Computed values

When Au₄MnSe₄ (I-42m) is calculated with DFT (PBEsol) (remark: without LO-TO splitting), the top zone-centre optical mode is 196 cm-1.
We ran PBEsol+DMFT on strontium iron niobate (Sr₂FeNbO₆) (C2/m) (uniaxial strain ε = -1.2% along [010]) (remark: not the ground state) and found that its calculated E_gap is 2.50 eV. In the lab, unstrained Sr2FeNbO6 (cubic double perovskite, Fm-3m) shows a band gap of 2.06 eV.